First-principles data

V_O + H near the interface of amorphous SiO$_{2}$ on single-layer MoS$_{2}$, distance from interface 1 into the amorphous SiO$_{2}$: 1.8 Å by HSE06+D3(BJ) (remark: one site in one model; includes a wider rearrangement of the stack; not checked against measurements) => binding energy (positive if bound) relative to interstitial H 5.1 Å into the amorphous SiO2 (Fermi level at the VBM of monolayer MoS2) 0.23 eV, binding energy (positive if bound) relative to interstitial H 5.1 Å into the amorphous SiO2 (Fermi level at the CBM of monolayer MoS2) 1.28 eV